Within optPBE-vdW, Ti3Sn (Pm-3m) is found to have a near-Fermi-level density of states (DOS, window half-width ≈ 0.4 eV) of 1.539 states/eV per atom.